Simulation summary

We ran MACE-MPA-0 (machine-learned potential) on rhombohedral C<sub>5</sub>Ta<sub>8</sub> in R-3m and found that its volume is 13 A^3/atom. We ran LAK on the (11-20) surface of Cd5S2SeTe2 in R3m (4.3 Å film) and found that its electron affinity χ is 3.5 eV.